Task: estimate the HSE06 on r²SCAN geometries result for an O atom (bonded to 2 In, 1 Ga and 1 Zn; 3.20 Å from the defect) at interstitial H (charge -1; as a hydroxyl; nearest metals Zn at 2.3 Å, Zn at 2.5 Å, Zn at 2.7 Å, In at 2.7 Å and In at 2.8 Å) in amorphous In-Ga-Zn oxide (In:Ga:Zn = 4:2:3) (remark: such values missed their lab check; a learned potential made the glass; it may ionize in a larger cell; metals trap two of the electrons, and in HSE06 such forms are almost never as stable as charge +1).
Answer: ¹⁷O quadrupolar coupling constant C_Q 2.78 MHz

Task: estimate the RPBE result for substitutional P on Ti sites at the (113) twin boundary of C54-TiSi2 (one solute atom per 0.72 nm², with a the shortest axis and c the longest) (remark: not checked against measurements; the solute relaxes over 1 Å off that site).
Answer: solute binding energy at the most stable site relative to a substitutional site in bulk TiSi2, negative if bound -2.15 eV

Q: What does harmonic transition-state theory on r²SCAN+rVV10//rev-vdW-DF2 give for the formation of cyclo[CH(Si)CHCHCHCH]* and Cl* from cyclo[CH(SiCl)CHCHCHCH]* on the Si termination of IrSi(011) (lattice constants b < a < c) (remark: the same calculation in rev-vdW-DF2 missed its lab check on barriers; the saddle is mainly another motion than the bond's breaking)?
A: The 200 °C forward rate constant, log10(k/s⁻¹) is 4.8, the 300 °C forward rate constant, log10(k/s⁻¹) is 6.4, the 400 °C forward rate constant, log10(k/s⁻¹) is 7.5 and the log10 of the reverse rate constant in s⁻¹ at 300 °C, per site at unit coverages is 8.0.

Q: What does scalar-relativistic r²SCAN give for a pair of neutral Sc and Br atoms in vacuum (lowest electronic state found)?
A: The highest occupied orbital eigenvalue εH at 2 Å is -2.80 eV and the highest occupied orbital eigenvalue εH at 2.2 Å is -3.20 eV.

Task: estimate the PBEsol ΔSCF on r²SCAN+rVV10 geometries result for a Cl atom (bonded to Si of the surface) of reacted Cl2 (split into Cl (on Si) and Cl (with no bond to the surface)) on (NH2 + H)/Si(100)-(2×1) (one pair per dimer, all NH2 on one side of the row) (coverage 0.85 per nm²) (remark: not checked against measurements; other products may be lower).
Answer: BE(Cl 2p3/2) − BE(Cl 2p3/2, Cl bonded to Cl in Cl2 gas) -4.57 eV

Q: What does PBE0-D3(BJ) give for gaseous Pd(guan)2 (guan: N,N'-diisopropyl-2-dimethylamidoguanidinato)?
A: The shortest Pd-N bond length (center to ligand) is 2.050 Å, the longest Pd–N coordination distance at the Pd center is 2.069 Å, the intrinsic atomic orbital (IAO) charge of the central Pd atom is 0.67 e and the atoms-in-molecules (AIM) charge of the central Pd atom is 0.72 e.

Q: What does DFT (r2SCAN) give for orthorhombic Pd2Tl in Pnma, No. 62 (axes b < a < c)?
A: The a-axis lattice constant is 5.817 Å, the unit cell dimension b is 4.230 Å and the cell parameter along the c axis is 8.472 Å.

Task: estimate the optB88-vdW//rev-vdW-DF2 result for the reaction Rh(cod)* → Rh(cyclo[CH2CH2CHCHCH2CHCHCH])* + H* on Rh(111) precovered with 4.0 N per nm² (1.01 nm² cell, cod: 1,5-cyclooctadiene) (remark: this method puts whole depositions too far uphill).
Answer: reaction energy for separately adsorbed reactants and products 0.62 eV

Task: estimate the hybrid DFT (HSE06) result for B on Si's site next to P on Si's site in alpha-quartz SiO2 in P3221 (charge -1, spin 1/2, about C1 symmetry, nucleus: P with 4 O at 1.60 to 1.75 Å, part of the defect and with the most spin) (remark: this charge is never the stable one; the isotropic part lacks core polarization).
Answer: ³¹P Fermi contact hyperfine constant 3109 MHz and dipolar ³¹P hyperfine coupling T (A∥ = A_iso + 2T) 131 MHz

Q: What does RPBE-D3//r²SCAN+rVV10 give for Zr(NEtMe)4 adsorbed on hydroxylated monoclinic ZrO2(-111), with 4.5 bridging OH per nm² (coverage 0.75 per nm², intact) (remark: not checked against measurements; a bond of the surface opens)?
A: The electronic adsorption energy ΔE_ads, exothermic negative is -1.73 eV.

Task: estimate the PBEsol at r²SCAN's lattice result for a nearest-neighbor Va_O–H_i pair in corundum (Al2O3) (charge -1, C1 symmetry, local vibrational mode: the highest of 3, mainly a stretch of Al-H) (remark: rough, as the stretch pulls hard on its neighbours).
Answer: harmonic vibrational frequency 2068 cm^-1

Q: What does PBE0-D3(BJ)//ωB97X-D3(BJ) give for the electron-attachment-induced fragmentation of vapor-phase VOF3 into VF3⁻ and neutral O (remark: not checked against measurements)?
A: The thermodynamic threshold energy at 0 K is 3.56 eV.

Q: What does a mean-field microkinetic model on optB88-vdW//rev-vdW-DF2 (worse than guessing on published processes) give for thermal ALD of TaSi2 on Si-terminated TaSi2(10-12) from Ta(CH3)3Cl2, then SiH3Cl (doses: 10 Pa for 2 s then 100 Pa for 10 s, with 5 s purges) (remark: this model missed its lab check; the model has no sink for the precursor's carbon, so any that stays limits growth; saturation is unsure, as dense layers rebuild the surface; no growth of TaSi2, with solid SiC favoured; that may be false, as this functional puts deposition too far uphill)?
A: The net Si atom uptake per ALD cycle at 100 °C is 0.00 atoms/nm², the net Ta atom uptake per ALD cycle at 100 °C is 0.00 atoms/nm², the net Si atom uptake per ALD cycle at 200 °C is 0.00 atoms/nm², the net Ta atom uptake per ALD cycle at 200 °C is 0.00 atoms/nm², the net Si atom uptake per ALD cycle at 300 °C is 0.00 atoms/nm² and the net Ta atom uptake per ALD cycle at 300 °C is 0.00 atoms/nm².

Q: What does scalar-relativistic r²SCAN give for a pair of neutral Cu and Br atoms in vacuum (lowest electronic state found, classical scattering by the repulsive part of the potential, Cu striking Br at rest, by laboratory energy) (remark: not checked against measurements)?
A: The Sn at 180 eV is 321 eV Å², the Sn at 539 eV is 620 eV Å², the Sn at 1795 eV is 1170 eV Å² and the Sn at 5386 eV is 1800 eV Å².

Q: What does LAK on r²SCAN geometries give for InP (F-43m) with Se on 1.56% of the P sites (3.1×10²⁰ cm⁻³) (periodic array of neutral dopants, at the undoped r2SCAN+rVV10 lattice, no spin-orbit coupling) (remark: the same calculation in HSE06 missed its lab check)?
A: The calculated doping-induced band gap change between the host-like band edges is -0.025 eV.

Q: What does DFT (r2SCAN) give for an O atom (bonded to 4 In at 2.11 to 2.37 Å) in amorphous InGaZnO4 of low density (5.24 g/cm³) (defect-free, quenched sample 8) (remark: such values missed their lab check; a learned potential made the glass)?
A: The ¹⁷O quadrupolar coupling constant C_Q is -1.13 MHz and the EFG asymmetry parameter η is 0.85.

Task: estimate the PBEsol at r²SCAN's lattice result for a vacancy of O next to interstitial H in Si2N2O in Cmc21 (charge +1, Cs symmetry) (remark: the H fills the vacancy).
Answer: mean separation of the defect's hydrogen atom from 2 neighbouring silicon atoms 1.700 Å

Task: estimate the DFT (r2SCAN) result for the O_i defect in rocksalt TaC (in the lowest form on its migration path) (remark: not checked against measurements).
Answer: relaxation volume ΔV_rel 11.0 Å3

Q: What does RPBE on r²SCAN geometries give for magnesium diffusion by exchange with a vacancy in cubic RuAl in Pm-3m, No. 221 (on Al's site, paired with a vacancy of Al) (remark: not checked against measurements; a structure wasn't relaxed in its final electronic state; the vacancy wasn't relaxed in its final electronic state)?
A: The binding energy of the solute–vacancy pair (positive values mean binding) is 0.25 eV.

Q: What does LAK + Landauer transport give for the Cu/Cu via interface, fcc (111) on both sides, with 7.5 S atoms/nm² at the interface (listed from the bottom up, close-packed rows parallel, the two leads twinned) (remark: the same calculation in r2SCAN missed its lab check on sharp joins of pure metals; an idealized interface; a lower structure may exist)?
A: The areal resistance is 0.945 fΩ m², the electron reflection coefficient R (mean) is 51.4 % and the Landauer–Büttiker conductance per unit area is 0.5436 ×10¹⁵ S/m².

Task: estimate the hybrid DFT (HSE06) result for interstitial hydrogen near the interface between amorphous Al2O3 and the underlying amorphous InGa3Zn2O8 (5.7 Å into the amorphous Al2O3 from interface 2, bonded to 1 O at charge +1, bonded to 2 Al at charge -1) (remark: one site in one model; one charge is only metastable; this method missed its lab check).
Answer: ε(+1/0) − E_VBM, a-InGa3Zn2O8 5.65 eV, EC − Et (+1/0, a-InGa3Zn2O8) -2.79 eV, ε(+1/0) − E_VBM, a-Al2O3 5.38 eV and EC − Et (+1/0, a-Al2O3) 0.06 eV

Task: estimate the scalar-relativistic MP2 result for a pair of neutral Ar and Ti atoms in vacuum (lowest electronic state found, classical scattering by the repulsive part of the potential, by centre-of-mass energy) (remark: not checked against measurements; less sure, as one determinant describes the pair poorly).
Answer: transport cross section at 1000 eV 0.941 Å² and transport cross section at 3000 eV 0.421 Å²

Task: estimate the HSE06 on r²SCAN geometries result for an H atom (of a hydroxyl; nearest O at 0.981 and 2.05 Å; its O has Zn at 2.04 Å (which has 4 O), In at 2.21 Å (6 O), In at 2.27 Å (5 O)) at interstitial H (charge +1; as a hydroxyl; nearest metals Zn at 2.4 Å, Zn at 2.5 Å, In at 2.6 Å, In at 2.7 Å and In at 2.9 Å) in amorphous In-Zn-O with In:Zn = 2:1 (remark: such values missed their lab check, which had only other elements; a learned potential made the glass).
Answer: ²H quadrupole coupling constant C_Q 0.250 MHz and EFG asymmetry parameter η 0.02

Task: estimate the harmonic transition-state theory on optB88-vdW//rev-vdW-DF2 result for the reaction chain-C6* → CCCCC* + C* on Ni-terminated δ-Ni2Si(100) (axes b < a < c) (chain-C6: a chain of bare carbon atoms) (remark: the same calculation in rev-vdW-DF2 missed its lab check on barriers; the barrier may be too low, as DFT didn't follow the whole path).
Answer: 200 °C forward rate constant, log10(k/s⁻¹) -5.0, 300 °C forward rate constant, log10(k/s⁻¹) -1.9, 400 °C forward rate constant, log10(k/s⁻¹) 0.3 and log10 of the reverse rate constant in s⁻¹ at 300 °C, per site at unit coverages 7.2